Computed values

With GGA-PBE, we obtain for Ga<sub>6</sub>Cu<sub>11</sub>La<sub>2</sub> [No. 166] a density of 7.87 g/cm3, a decomposition energy ΔE<sub>d</sub> (compound minus competing phases) of 41 meV atom⁻¹, an atomization energy per atom of 3.56 eV atom⁻¹ and a DOS(E<sub>F</sub>) of 0.45 per eV per atom. Calculations on Nb<sub>2</sub>O<sub>5</sub> [No. 12] with r2SCAN+rVV10 yield a Raman scattering efficiency of the strongest peak above 50 cm⁻¹ of 733.7 10⁻⁹ per cm and steradian, a Raman efficiency summed over all non-longitudinal modes above 50 cm⁻¹ of 2989.1 10⁻⁹ per cm and steradian, a fraction of the total integrated Raman intensity in the strongest peak of 25 % and a highest zone-centre vibrational wavenumber excluding the longitudinal-optical (LO) shift of 866 1/cm. Experimentally, Nb2O5 (C2/m) has a highest zone-centre phonon of 995 cm⁻¹ (N, 298 K). With r²SCAN, we obtain for Zn<sub>3</sub>Li<sub>6</sub>P<sub>4</sub>S<sub>16</sub> [No. 1] a density of 2.40 g/cm3, a decomposition energy ΔE<sub>d</sub> (compound minus competing phases) of 14 meV atom⁻¹ and an atomization energy per atom of 3.44 eV atom⁻¹. Calculations on ThAs<sub>2</sub>O<sub>7</sub> [No. 63] with GGA-PBE yield a density of 3.95 g/cm3, a decomposition energy ΔE<sub>d</sub> (compound minus competing phases) of -46 meV atom⁻¹ and an atomization energy per atom of 5.43 eV atom⁻¹. Measurements on ThAs2O7 (α, cubic, Pa-3) find a density of 4.47 g/cm³ (X-ray density, X-ray diffraction).